First-principles data

LAK on r2SCAN geometries run on amorphous InGaZnO4 (cooled at 3 K/ps), In atom (neighbours O at 2.05, 2.13, 2.14, 2.20, 2.24 and 2.64 Å; nearest metal Ga at 2.82 Å; 4.5 Å from the defect) at an O vacancy (charge +1; the missing O was bonded to 1 Ga and 2 Zn; nearest metals Ga at 1.5 Å, Zn at 2.0 Å, Zn at 2.0 Å, Ga at 2.9 Å and Ga at 3.0 Å) (remark: a learned potential made the glass; this form is never the stable one in HSE06) finished: l = 0 component of the spin population in the atom's PAW augmentation sphere = 0.002 electrons, p contribution to the atom's net spin in its projector augmented-wave (PAW) sphere = 0.002 electrons, d component of the site-projected spin magnetisation (PAW sphere) = 0.001 electrons